DFT results

Q: What does GGA-PBEsol give for CdZnBe2Te4 (Pm)?
A: The ΔEf is -0.34 eV atom⁻¹.

Task: estimate the PET-OMat-S (machine-learned potential) result for FeV3 (Pm-3n) ((001) biaxial strain, ε = -2.25%).
Answer: mean atomic volume 12.2 A^3/atom

Task: estimate the HSE result for PtCu3 (Pm-3m) (+2% uniaxial strain along [110]) (remark: without LO-TO splitting).
Answer: highest phonon wavenumber at q = 0 (without LO–TO splitting) 224 cm^-1

Task: estimate the GGA-PBEsol result for ordered Mo0.75W0.25N (P-6m2) ([11-20] axis strained uniaxially by -0.8%) (remark: without LO-TO splitting).
Answer: highest phonon wavenumber at q = 0 (without LO–TO splitting) 602 cm^-1

Task: estimate the r²SCAN result for HgCs2Cl (Cmcm) (remark: without LO-TO splitting).
Answer: highest phonon wavenumber at q = 0 (without LO–TO splitting) 118 cm^-1

Q: What does r²SCAN give for TaLiSe2 (P-6m2)?
A: The harmonic average of the effective mass of holes over crystal directions is 0.822 m0.

Q: What does GGA-PBEsol give for WBaAs3 (C2/m)?
A: The lowest q = 0 optical phonon frequency ν_opt (minus sign if imaginary) is 58.68 cm^-1.

Q: What does r²SCAN give for GaZrSc (P4/nmm)?
A: The ρ(300 K) is 49.4 μΩ-cm.

Task: estimate the GGA-PBEsol result for Al3N2As (I-4m2) (fixed Ga3N2As cell).
Answer: N(E) within ~0.2 eV of EF 0.130 states/eV per atom, Drude plasma frequency for light polarized along c 1.277 eV, direction-averaged ρλ 51.62 10⁻¹⁶ Ω m² and resistivity–mean free path product in the basal plane 39.15 10⁻¹⁶ Ω m²

Task: estimate the GGA-PBEsol result for GeSi2 (Imma) (-3% biaxial strain in the (001) plane, other dimensions held).
Answer: mean nearest-neighbour distance 2.320 Å, shortest bond length from Si to its first coordination sphere 2.305 Å and longest Si bond length in the first coordination shell 2.350 Å

Task: estimate the vdW-DF-C09 result for SnPb2Mg2S5 (R3m) ([0001] axis strained uniaxially by -1.2%).
Answer: calculated band gap 0.43 eV

Task: estimate the rSCAN result for GaAlBP3 (P3m1) (+1.5% biaxial strain in the (0001) plane, other dimensions held).
Answer: calculated band gap 1.19 eV